DFT results

Q: What does PBE give for Zn2SeTe [P3m1, trigonal]?
A: The cell parameter a is 4.212 angstrom, the lattice parameter c is 6.915 angstrom, the crystal density is 5.273 g/cm^3, the average nearest-neighbor distance is 2.536 angstrom, the shortest center-to-vertex distance in the Te coordination polyhedron is 2.626 angstrom and the longest Te–X distance (X = first-shell neighbor) is 2.677 angstrom.